Computed values

[r2SCAN meta-GGA] Ba6MgZn5 (space group Cmmm): principal component of the electric field gradient at the magnesium site = -0.18 ×10²¹ V/m², η_Q(Mg) = 0.93, Mg quadrupolar coupling magnitude = 0.885 MHz, frequency of the uppermost Mg NQR line = 0.237 MHz